Simulation summary

the gas-phase reaction Rh(C2H4)2Cp → Rh(C2H4)Cp + C2H4; r2SCAN-D4//PBE0-D3(BJ) (remark: not checked against measurements); reaction enthalpy at 298 K: 180.9 kJ/mol
gas-phase reaction between SiH(CH<sub>3</sub>)<sub>3</sub> and atomic H yielding Si(CH<sub>3</sub>)<sub>3</sub> and H<sub>2</sub> by abstraction; PBE0-D3(BJ)//ωB97X-D3(BJ); reaction enthalpy at 298 K: -40.3 kJ/mol
gas-phase reaction BiH2(OtBu) → BiH + tBuOH; PBE0-D3(BJ) (remark: not checked against measurements; spin-orbit coupling is treated only roughly); reaction enthalpy at 298 K: -4.2 kJ/mol; reaction entropy at 298 K and 1 bar: 137 J/(mol K)
the gas-phase reaction Ti(vinyl)(NMe2)3 → TiH(NMe2)3 + C2H2; ωB97M-V//PBE0-D3(BJ) (remark: not checked against measurements); reaction enthalpy at 298 K: 177.9 kJ/mol; Gibbs energy of reaction at 298 K and 1 bar: 138 kJ/mol; Gibbs energy of reaction at 500 K and 1 bar: 109 kJ/mol; Gibbs energy of reaction at 700 K and 1 bar: 79 kJ/mol
gas-phase reaction Ge2H6 + H2O → GeH2(GeH3)(OH) + H2; ωB97M-V//PBE0-D3(BJ) (remark: not checked against measurements); reaction enthalpy at 298 K: 1.3 kJ/mol; Gibbs energy of reaction at 298 K and 1 bar: 3 kJ/mol; Gibbs energy of reaction at 500 K and 1 bar: 4 kJ/mol; Gibbs energy of reaction at 700 K and 1 bar: 4 kJ/mol
the gas-phase reaction InH2(tBu) → InH3 + Me2C=CH2; ωB97M-V//PBE0-D3(BJ) (remark: not checked against measurements); reaction enthalpy at 298 K: 66.9 kJ/mol; Gibbs energy of reaction at 298 K and 1 bar: 27 kJ/mol; Gibbs energy of reaction at 500 K and 1 bar: -2 kJ/mol; Gibbs energy of reaction at 700 K and 1 bar: -29 kJ/mol
gas-phase reaction PH2(NiPr2) → PH2(NHiPr) + propene; CCSD(T)//PBE0-D3(BJ) (remark: not checked against measurements); reaction enthalpy at 298 K: 61.7 kJ/mol
gas-phase reaction CoBr2 + H2 → CoHBr + HBr; ωB97M-V//PBE0-D3(BJ) (remark: not checked against measurements); reaction enthalpy at 298 K: 156.4 kJ/mol; Gibbs energy of reaction at 298 K and 1 bar: 146 kJ/mol; Gibbs energy of reaction at 500 K and 1 bar: 138 kJ/mol; Gibbs energy of reaction at 700 K and 1 bar: 130 kJ/mol
gas-phase reaction Mo(CO)5 + Si(NH2)4 → MoH(NHSi(NH2)3)(CO)5, second reactant: a molecular model of an amino group; surface modeled: silicon nitride; PBE0-D3(BJ)//ωB97X-D3(BJ) (remark: not checked against measurements; the pair has a much lower bound form, so the molecule may stay on the site instead; the product's new H bridges the metal and a ligand's carbon); reaction enthalpy at 298 K: 65.3 kJ/mol
ligand redistribution NbBr<sub>5</sub>(g) + Al(CH<sub>3</sub>)<sub>2</sub>Cl(g) → NbBr<sub>4</sub>Cl(g) + Al(CH<sub>3</sub>)<sub>2</sub>Br(g); PW6B95-D3(BJ)//ωB97X-D3(BJ) (remark: not checked against measurements); reaction enthalpy at 298 K: 2.9 kJ/mol
gas-phase reaction AlHI2 → AlI2 + H; ωB97M(2)//PBE0-D3(BJ) (remark: not checked against measurements); reaction enthalpy at 298 K: 336.0 kJ/mol
the gas-phase reaction SiCl3(NEtMe) → SiCl3(NHMe) + C2H4; r2SCAN-D4//PBE0-D3(BJ) (remark: not checked against measurements); reaction enthalpy at 298 K: 80.4 kJ/mol
gas-phase reaction MoCl5 → MoCl4 + Cl; optB88-vdW//PBE0-D3(BJ); reaction enthalpy at 298 K: 227.7 kJ/mol
gas-phase abstraction pathway from SiBr<sub>4</sub> + CH<sub>3</sub> to SiBr<sub>3</sub> + CH<sub>3</sub>Br; ωB97M-V//ωB97X-D3(BJ); reaction enthalpy at 298 K: 77.7 kJ/mol; Gibbs energy of reaction at 100 °C and 1 bar: 66.8 kJ/mol; Gibbs energy of reaction at 200 °C and 1 bar: 64.1 kJ/mol; Gibbs energy of reaction at 300 °C and 1 bar: 61.6 kJ/mol; Gibbs energy of reaction at 400 °C and 1 bar: 59.2 kJ/mol
SiCl<sub>4</sub> + H<sub>2</sub>O<sub>2</sub> → SiCl<sub>3</sub>OOH + HCl (gas-phase protonolysis); ωB97M-V//ωB97X-D3(BJ); reaction enthalpy at 298 K: -6.5 kJ/mol; Gibbs energy of reaction at 100 °C and 1 bar: -7.9 kJ/mol; Gibbs energy of reaction at 200 °C and 1 bar: -8.4 kJ/mol; Gibbs energy of reaction at 300 °C and 1 bar: -8.9 kJ/mol; Gibbs energy of reaction at 400 °C and 1 bar: -9.6 kJ/mol
the gas-phase protolysis BCl3 + NH3 → BCl2NH2 + HCl; PBE0-D3(BJ)//ωB97X-D3(BJ); reaction enthalpy at 298 K: -52.5 kJ/mol